DFT results

Ge9Sn2Si (Cm) was studied in GFN1-xTB (tight binding), where its G_VRH equals 30.46 GPa, its Young's modulus (Voigt–Reuss–Hill average) equals 79.64 GPa, its maximum zone-centre vibrational frequency of the computational cell equals 347.9 cm^-1, its mixing enthalpy with respect to Cm Ge3Si and Cm Ge3Sn equals -11.85 meV per atom, its ν_VRH equals 0.307 and its Vickers hardness (empirical model) equals 4.600 GPa. In3GaSb4 (P-43m) was studied in PBEsol (remark: doubtful), where its G_VRH equals 14.79 GPa, its Young's modulus (Voigt–Reuss–Hill average) equals 40.07 GPa, its maximum zone-centre vibrational frequency of the computational cell equals 190.2 cm^-1, its ν_VRH equals 0.355, its Vickers hardness (empirical model) equals 2.233 GPa and its polycrystalline longitudinal sound velocity equals 3.396 km/s. Ga3Al3N4P2 (Cm) was studied in PBEsol (remark: doubtful), where its G_VRH equals 75.59 GPa, its Young's modulus (Voigt–Reuss–Hill average) equals 191.7 GPa, its ν_VRH equals 0.268 and its Vickers hardness (empirical model) equals 11.41 GPa. Within PET-OMAD-S (machine-learned potential), Li4ZnCd3As4 (P-43m) is found to have a G_VRH of 32.79 GPa, a Young's modulus (Voigt–Reuss–Hill average) of 81.24 GPa, a maximum zone-centre vibrational frequency of the computational cell of 321.2 cm^-1, a mixing enthalpy with respect to F-43m LiCdAs and F-43m LiZnAs of 4.020 meV per atom, a ν_VRH of 0.239 and a polycrystalline longitudinal sound velocity of 4.278 km/s. Within PET-MAD-S 1.6 (machine-learned potential), Al5As3Sb2 (Cm) is found to have a G_VRH of 34.82 GPa, a Young's modulus (Voigt–Reuss–Hill average) of 87.50 GPa, a maximum zone-centre vibrational frequency of the computational cell of 352.1 cm^-1, a ν_VRH of 0.256, a Vickers hardness (empirical model) of 5.258 GPa and a polycrystalline longitudinal sound velocity of 5.194 km/s. Within GFN1-xTB (tight binding), GaAl2P3 (Imm2) is found to have a G_VRH of 36.94 GPa and a Young's modulus (Voigt–Reuss–Hill average) of 93.44 GPa. MgZnGeO4 (Imma) was studied in rigid-ion Morse (force field), where its G_VRH equals 87.95 GPa, its Young's modulus (Voigt–Reuss–Hill average) equals 226.3 GPa, its maximum zone-centre vibrational frequency of the computational cell equals 883.5 cm^-1, its ν_VRH equals 0.286, its polycrystalline longitudinal sound velocity equals 7.473 km/s and its polycrystalline transverse sound velocity equals 4.089 km/s. Within PET-OMAD-S (machine-learned potential), LiAlS2 (R3m) is found to have a G_VRH of 19.66 GPa, a Young's modulus (Voigt–Reuss–Hill average) of 51.25 GPa, an elastic stiffness constant C11 of 91.88 GPa, an elastic stiffness constant C12 of 38.36 GPa, an elastic stiffness constant C13 of 21.71 GPa and an elastic stiffness constant C33 of 59.25 GPa.